Simulation summary

We ran revPBE on a sheet of Pt$_{2}$TiTe$_{2}$Se$_{4}$ (remark: doubtful) and found that its ionisation energy is 4.55 eV.
We ran DFT (PBEsol) on InNaO$_{2}$ in R$\bar{3}$m, No. 166 and found that its frequency of the highest optical mode at Γ in the computed cell is 473.8 cm^-1.
When Ge substituting for Si (14-fold site) in TiTaSi4 in F222 (1 in 24) is calculated with r2SCAN meta-GGA, the ΔE$_{sub}$ is 0.44 eV.
We ran r2SCAN meta-GGA on the (11$\bar{2}$0) surface plane of Ta$_{6}$C$_{2}$N in P312, No. 149 (5.4 Å film) and found that its workfunction is 3.77 eV.
When the point defect Ta$_{Hf}$ in rocksalt HfN (1 in 16) is calculated with vdW-DF-C09 (remark: doubtful), the electronic density of states near the Fermi level (within about 0.4 eV) is 0.270 states/eV per atom.
We ran DFT (PBEsol) on Ca$_{2}$BaS$_{3}$ in P$\bar{3}$m1, No. 164 and found that its unit-cell parameter a is 4.151 Å and its cell parameter along the c axis is 10.23 Å.
We ran DFT-LDA on the (111) surface plane of Ag$_{3}$V in Pm$\bar{3}$m, No. 221 (9.5 Å film) and found that its calculated bandgap is 0.00 eV.
We ran DFT (PBEsol) on the (110) surface plane of GdS in Fm$\bar{3}$m, No. 225 (7.8 Å film) (remark: not the ground state) and found that its average nearest-neighbor distance ⟨d$_{NN}$⟩ is 2.712 Å, its z$_{max}$ − z$_{min}$ of the slab's atomic positions is 5.970 Å and its smallest interatomic separation is 2.658 Å.
When the (11-20) surface of RbSrCO3F in P-6m2 (5.3 Å film) is calculated with HSE06 hybrid DFT, the electron affinity χ is 1.42 eV.
When Mo substituting for Nb in PNbS4 in I-4 (1 in 8) is calculated with DFT (PBEsol), the calculated energy gap between occupied and unoccupied states is 0.000 eV.
When the (100) surface plane of orthorhombic BaH$_{2}$ (13.3 Å film) is calculated with DFT (PBEsol), the surface formation energy is 0.44 J/m².
When the (11$\bar{2}$0) surface plane of AlB$_{4}$As$_{5}$ in R3m, No. 160 (5.3 Å film) is calculated with DFT (PBEsol), the average nearest-neighbor distance ⟨d$_{NN}$⟩ is 2.085 Å, the z$_{max}$ − z$_{min}$ of the slab's atomic positions is 4.545 Å and the smallest interatomic separation is 2.026 Å.
When the point defect Cd$_{In}$ (next to 1 As and 3 Sb) in In$_{3}$PAsSb in P3m1, No. 156 (1 in 12) is calculated with DFT (PBEsol) (remark: doubtful: the moment doesn't fit the electron count, so bands are partly filled on this k-mesh), the total spin moment m$_{s}$ of the cell is 0.635 Bohr magnetons and the maximum site-projected spin moment is 0.070 Bohr magnetons.
When the neutral point defect Ti$_{Hf}$ in ordered Hf$_{0.2}$Ti$_{0.8}$N in R$\bar{3}$m, No. 166 (40-atom cell, from the pure elements) is calculated with DFT (PBEsol), the defect formation energy is -0.28 eV.
When the (10-10) surface of WN in P63mc (10.0 Å film) is calculated with PW91 (remark: doubtful: it includes the strain energy of another functional's geometry), the surface formation energy is 0.87 J/m².
We ran DFT (PBE) on Sn2SiGeO8 in Cmmm and found that its cell volume per atom is 10.7 A^3/atom.
When the (100) surface of SnSi2CGe2 in Imm2 (7.5 Å film) is calculated with DFT (PBEsol) (remark: doubtful: it includes the strain energy of another functional's geometry), the surface formation energy is 1.21 J/m².
We ran MACE-MPA-0 (machine-learned potential) on the (100) surface of Ni3Sb in Pmmn (8.6 Å film) and found that its surface formation energy is 1.25 J/m².
When the (11$\bar{2}$0) surface plane of GaCuOS in P3m1, No. 156 (3.5 Å film) is calculated with PBEsol+D3(BJ), the electron affinity χ is 3.70 eV.
We ran r2SCAN meta-GGA on the neutral point defect v$_{In}$ (site 1 of 2) in BiIn$_{2}$Ni$_{6}$Sb in P2, No. 3 (30-atom cell, from the pure elements) (remark: doubtful: it includes the strain energy of another functional's geometry) and found that its defect formation energy is 2.57 eV.
When the point defect F$_{O}$ (6-fold site) in RuHfSr$_{2}$O$_{6}$ in I4/m, No. 87 (16.7% F) is calculated with DFT-LDA, the total spin moment m$_{s}$ of the cell is 0.987 Bohr magnetons and the maximum site-projected spin moment is 0.521 Bohr magnetons.
We ran DFT (PBE) on IrTe$_{2}$ in P$\bar{3}$m1, No. 164 and found that its electronic density of states near the Fermi level (within about 0.2 eV) is 0.620 states/eV per atom and its ⟨v$_{F}$⟩ is 5.258 10⁵ m/s.
We ran DFT (PBE) on the (11$\bar{2}$0) surface plane of RuMo in P$\bar{6}$m2, No. 187 (4.2 Å film) and found that its average nearest-neighbor distance ⟨d$_{NN}$⟩ is 2.540 Å, its z$_{max}$ − z$_{min}$ of the slab's atomic positions is 2.534 Å and its smallest interatomic separation is 2.508 Å.
We ran DFT (PBE) on the point defect N$_{C}$ (site 1 of 4) in 8H-SiC (12.5% N) (remark: doubtful) and found that its total spin moment m$_{s}$ of the cell is 0.340 Bohr magnetons and its maximum site-projected spin moment is 0.055 Bohr magnetons.